compound, symmetry, theory, r2SCAN gap with the coupling [eV]
trigonal RhMgAgF₆, No. 163, r2SCAN + SOC, 2.20